non-crystalline In–Ga–Zn oxide with [In]:[Ga]:[Zn] = 1:1:4, O atom (bonded to 2 In and 2 Zn; 1.88 Å from the defect) at interstitial H (charge +1; as a hydroxyl; nearest metals Zn at 2.4 Å, Ga at 2.5 Å, Zn at 2.7 Å, Zn at 2.7 Å and Zn at 2.7 Å) / r2SCAN (remark: such values missed their lab check; a learned potential made the glass; includes a lasting rearrangement of the glass) / ¹⁷O quadrupolar coupling constant C_Q: 3.11 MHz / EFG asymmetry parameter η: 0.24
InGaZnO$_{4}$ (amorphous, low density, 4.75 g/cm³), O atom (bonded to 2 In and 1 Ga; to 2 In and 1 Zn without the defect; 2.35 Å from the defect) at an O vacancy holding one H (charge +1; as H on metal; the missing O was bonded to 2 In and 1 Ga; nearest metals Ga at 1.9 Å, In at 2.4 Å, In at 2.9 Å, Zn at 3.3 Å and Zn at 4.0 Å) / LAK on r2SCAN geometries (remark: such values missed their lab check; a learned potential made the glass) / ¹⁷O quadrupolar coupling constant C_Q: 5.37 MHz
amorphous oxide of In and Ga in the atomic ratio 3:1, O atom (bonded to 2 In and 1 Ga at 1.85 to 2.14 Å), pristine structure from quench run 1 / r2SCAN with semicore states (remark: such values missed their lab check; a learned potential made the glass) / ¹⁷O quadrupolar coupling constant C_Q: 6.09 MHz
non-crystalline In–Ga–Zn oxide with [In]:[Ga]:[Zn] = 2:3:1, O atom (bonded to 2 Ga and 2 Zn at 1.90 to 2.15 Å), pristine structure from quench run 2 / LAK on r2SCAN geometries (remark: such values missed their lab check; a learned potential made the glass) / ¹⁷O quadrupolar coupling constant C_Q: -2.28 MHz
amorphous oxide of In and Zn in the atomic ratio 5:1, O atom (bonded to 3 In and 1 Zn; 3.58 Å from the defect) at interstitial H (charge -1; as a hydroxyl; nearest metals In at 2.4 Å, In at 2.7 Å, In at 2.7 Å, In at 2.7 Å and In at 2.8 Å) / LAK on r2SCAN geometries (remark: such values missed their lab check; a learned potential made the glass; it may ionize in a larger cell; metals trap two of the electrons, and in HSE06 such forms are almost never as stable as charge +1) / ¹⁷O quadrupolar coupling constant C_Q: -2.44 MHz
non-crystalline In–Ga–Zn oxide with [In]:[Ga]:[Zn] = 5:1:6, O atom (bonded to 3 In and 1 Zn; 3.18 Å from the defect) at interstitial H (charge -1; as a hydroxyl; nearest metals Zn at 2.3 Å, Zn at 2.4 Å, Zn at 2.8 Å, Zn at 2.8 Å and In at 2.8 Å) / LAK on r2SCAN geometries (remark: such values missed their lab check; a learned potential made the glass; it may ionize in a larger cell; metals trap two of the electrons, and in HSE06 such forms are almost never as stable as charge +1; includes a lasting rearrangement of the glass) / ¹⁷O quadrupolar coupling constant C_Q: -1.53 MHz
non-crystalline In–Ga–Zn oxide with [In]:[Ga]:[Zn] = 2:2:1, O atom (bonded to 1 In, 1 Ga and 1 Zn at 1.86 to 2.15 Å), pristine structure from quench run 5 / r2SCAN (remark: such values missed their lab check; a learned potential made the glass) / ¹⁷O quadrupolar coupling constant C_Q: 5.97 MHz / EFG asymmetry parameter η: 0.71
amorphous oxide of Ga and Zn in the atomic ratio 1:2, O atom (bonded to 1 Ga and 2 Zn; 3.28 Å from the defect) at an O vacancy holding two H (charge 0; as two H on metals; the missing O was bonded to 2 Ga and 1 Zn; nearest metals Ga at 1.8 Å, Zn at 2.0 Å, Zn at 2.5 Å, Zn at 2.6 Å and Zn at 3.5 Å) / r2SCAN (remark: such values missed their lab check; a learned potential made the glass; includes a lasting rearrangement of the glass) / ¹⁷O quadrupolar coupling constant C_Q: -4.18 MHz / EFG asymmetry parameter η: 0.83
non-crystalline In–Ga–Zn oxide with [In]:[Ga]:[Zn] = 1:1:2, O atom (bonded to 2 In and 2 Zn; 3.59 Å from the defect) at an O vacancy (charge 0; the missing O was bonded to 2 In and 2 Zn; nearest metals Zn at 1.7 Å, In at 2.0 Å, In at 2.1 Å, Zn at 2.4 Å and In at 3.2 Å) / r2SCAN (remark: such values missed their lab check; a learned potential made the glass) / ¹⁷O quadrupolar coupling constant C_Q: -2.06 MHz / EFG asymmetry parameter η: 0.57
Ga$_{2}$O$_{3}$ in the amorphous state, O atom (bonded to 3 Ga; 3.65 Å from the defect) at an O vacancy (charge +2; the missing O was bonded to 3 Ga; nearest metals Ga at 2.4 Å, Ga at 2.4 Å, Ga at 3.0 Å, Ga at 3.2 Å and Ga at 3.5 Å) / LAK on r2SCAN geometries (remark: such values missed their lab check; a learned potential made the glass; includes a lasting rearrangement of the glass) / ¹⁷O quadrupolar coupling constant C_Q: 4.15 MHz
amorphous In-Ga-Zn oxide (In:Ga:Zn = 1:3:2), O atom (bonded to 2 Ga and 1 Zn; 3.74 Å from the defect) at an O vacancy (charge +2; the missing O was bonded to 1 Ga and 2 Zn; nearest metals Zn at 2.4 Å, Zn at 2.6 Å, Ga at 2.8 Å, Ga at 3.4 Å and Ga at 3.4 Å) / LAK on r2SCAN geometries (remark: such values missed their lab check; a learned potential made the glass) / ¹⁷O quadrupolar coupling constant C_Q: 5.95 MHz
amorphous oxide of In and Ga in the atomic ratio 1:2, O atom (bonded to 1 In and 2 Ga at 1.83 to 2.28 Å), pristine structure from quench run 2 / LAK on r2SCAN geometries (remark: such values missed their lab check; a learned potential made the glass) / ¹⁷O quadrupolar coupling constant C_Q: -4.93 MHz
non-crystalline In–Ga–Zn oxide with [In]:[Ga]:[Zn] = 2:1:2, O atom (bonded to 2 Ga and 1 Zn; 3.00 Å from the defect) at an O vacancy holding one H (charge +1; as H on metal; the missing O was bonded to 1 In, 1 Ga and 2 Zn; nearest metals Zn at 2.0 Å, Zn at 2.0 Å, Ga at 2.2 Å, In at 2.9 Å and Zn at 3.1 Å) / HSE06 on r2SCAN geometries (remark: such values missed their lab check; a learned potential made the glass; includes a lasting rearrangement of the glass) / ¹⁷O quadrupolar coupling constant C_Q: 5.74 MHz
amorphous In-Ga-Zn oxide (In:Ga:Zn = 4:1:1), O atom (bonded to 4 In at 2.15 to 2.21 Å), defect-free, quenched sample 4 / r2SCAN (remark: such values missed their lab check; a learned potential made the glass) / ¹⁷O quadrupolar coupling constant C_Q: 2.16 MHz / EFG asymmetry parameter η: 0.41
non-crystalline In–Ga–Zn oxide with [In]:[Ga]:[Zn] = 4:2:3, O atom (bonded to 2 In, 1 Ga and 1 Zn; 2.47 Å from the defect) at an O vacancy holding one H (charge +1; as H on metal; the missing O was bonded to 2 In and 2 Zn; nearest metals Zn at 1.8 Å, Zn at 1.9 Å, In at 2.0 Å, In at 2.6 Å and In at 3.7 Å) / LAK on r2SCAN geometries (remark: such values missed their lab check; a learned potential made the glass) / ¹⁷O quadrupolar coupling constant C_Q: -1.88 MHz
amorphous In-Ga-Zn oxide (In:Ga:Zn = 2:1:1), O atom (bonded to 1 In and 2 Ga; 3.57 Å from the defect) at an O vacancy holding one H (charge +1; as H on metal; the missing O was bonded to 1 In, 1 Ga and 2 Zn; nearest metals In at 1.9 Å, Zn at 2.0 Å, Zn at 2.1 Å, Ga at 2.2 Å and Ga at 3.6 Å) / HSE06 on r2SCAN geometries (remark: such values missed their lab check; a learned potential made the glass) / ¹⁷O quadrupolar coupling constant C_Q: 4.20 MHz